Computed values

Q: What does rev-vdW-DF2 give for the reaction HfHCp(NH)Cl* → HfCp(NH)Cl* + H* on Hf/N-terminated HfN(100)?
A: The dTS(Hf-H), breaking bond is 3.56 Å, the imaginary frequency of the transition state (magnitude, rigid slab) is 177 cm⁻¹, the net adsorbate charge at the transition state from Bader analysis is -1.12 e and the ZPVE correction to the forward barrier height is -0.08 eV.